Calculated properties

At the GLLB-SC level, a 2D slab of ordered Mg$_{0.5}$Cd$_{0.5}$I$_{1.5}$Cl$_{0.5}$ shows a calculated energy gap of 3.4 eV.

At the PET-OMAD-S+D3(BJ) (machine-learned potential) level, ordered GeAs$_{0.5}$P$_{0.5}$ [Cm] shows a minimum optical phonon frequency ω$_{min}$ at the Γ point (imaginary modes negative) of 58.35 cm⁻¹.

At the LDA level, an arsenic substitutional on zinc (As$_{Zn}$) in Mg$_{2}$ZnSSe$_{2}$ [I-4m2] (11.1% As substitution) (remark: doubtful) shows a net μ$_{spin}$ per cell of 0.175 μ_B and a largest atomic spin magnetic moment of 0.045 μ_B.

According to PET-MAD-S 1.6 (machine-learned potential), a sheet of 2H-WTe2 [P63/mmc] (1 layer) (remark: doubtful: it includes the strain energy of another functional's geometry) has an enthalpy of formation of -0.1 eV atom⁻¹.

At the PBEsol level, dinickel phosphide (Ni$_{2}$P) [P-62m] shows an enthalpy of formation of -0.6 eV atom⁻¹. When Ni2P (P-62m) is measured, the formation enthalpy is -184.9 kJ/mol (hexagonal, 298 K).

At the HSE06@PBE level, WMoO6 [Pm] shows a calculated energy gap of 3.0 eV.

According to r2SCAN, the (010) surface plane of ordered ThSi$_{0.5}$Ge$_{0.5}$ [Pmc2$_{1}$] (film thickness 11.7 Å) has a specific surface energy of 1.5 J/m^2.

At the PBEsol level, ordered Hf$_{0.5}$Zr$_{0.5}$SiSe$_{0.75}$S$_{0.25}$ [Cm] shows a calculated HOMO-LUMO energy gap ΔE$_{HL}$ of 0.000 eV.

At the PBE level, a 2D slab of ordered GaSe$_{0.5}$S$_{0.5}$ (remark: doubtful) shows a valence band maximum below the vacuum level of 6.2 eV.

According to PW91, the (001) surface plane of B1 zinc monoxide (film thickness 8.5 Å) has a calculated lowest direct band-gap energy E$_{dir}$ of 2.278 eV. When bulk ZnO (wurtzite, P63mc) is measured, the band gap is 3.37 eV.

At the PBEsol level, the (0001) surface plane of MnFe$_{2}$Ni$_{9}$ [P-3m1] (film thickness 12.1 Å) shows a work function of 5.2 eV.

According to LDA, the (010) surface plane of RuIr$_{5}$ [C2/m] (film thickness 16.2 Å) has a mean nearest-neighbour distance of 2.619 Å, a film thickness t from the outermost nuclear positions of 14.53 Å and a min. internuclear distance of 2.566 Å.

At the revPBE level, a chlorine substitutional on oxygen (Cl$_{O}$) (next to 1 Ta and 2 W) in TaWO$_{4}$ [Cmmm] (25% Cl substitution) shows a DOS within ~0.4 eV of E$_{F}$ of 0.393 states/eV per atom.

According to optB88-vdW, a 2D slab of antimony oxysulfide (Sb$_{2}$OS$_{2}$) [C2/m] (layer number N = 1) has a valence band maximum below the vacuum level of 5.5 eV.

At the PBE level, the (110) surface plane of 3C-gallium monophosphide (film thickness 15.6 Å) shows a calculated energy gap of 1.2 eV. In the lab, bulk GaP (F-43m) shows a band gap of 2.26 eV (approximate).

At the PET-OMat-S (machine-learned potential) level, CaLa$_{5}$ [C2/m] (remark: without LO-TO splitting) shows a highest-frequency Γ mode without LO–TO splitting of 144 cm⁻¹.

According to r²SCAN+D3(BJ), BiSb3Te6 [Cm] (remark: doubtful: the average over energy may be far from the value at the Fermi level itself, and can even change the other way) has a DOS within ~0.4 eV of E$_{F}$ of 0.058 states/eV per atom.

At the HSE06@PBE level, the (0001) surface of hexagonal La2O3 [P-3m1] (18.1 Å film) shows a calculated energy gap of 5.6 eV. Measurements on bulk La2O3 (P-3m1) find a band gap of 5.4 eV.

At the PBEsol level, the (010) surface of MnP-type PtGe [Pnma] (7.4 Å film) shows a specific surface energy of 1.4 J/m^2.

At the WC level, a (100)-oriented slab of NbMnGe$_{4}$ (approximately 8 Å in thickness, {001}-oriented in the parent tetragonal frame, lead in place of the outermost germanium) shows a DOS within ~0.2 eV of E$_{F}$ of 0.843 states/eV per atom, a spin polarization near the Fermi level of -16.02 % and a largest atomic spin magnetic moment of 2.528 μ_B.

At the PBEsol level, a carbon substitutional on nitrogen (C$_{N}$) (next to 3 Si) in Hf$_{3}$Si$_{3}$N$_{8}$ [R3] (1 in every 16 substituted) shows a net μ$_{spin}$ per cell of 0.999 μ_B and a largest atomic spin magnetic moment of 0.341 μ_B.

At the PBEsol level, the (110) surface of ScInN2 [P4/mmm] (4.6 Å film) shows a specific surface energy of 1.0 J/m^2.

At the WC level, the (100) surface plane of AgAuS [Cmcm] (film thickness 4.5 Å) shows a valence band maximum below the vacuum level of 5.1 eV.

At the LDA level, the (11-20) surface of InGaP2 [P3m1] (8.0 Å film) shows a calculated energy gap of 1.6 eV. Experimentally, bulk Ga0.5In0.5P (alloy, F-43m) has a band gap of 1.92 eV (298 K, totally disordered alloy, near 1:1 Ga:In).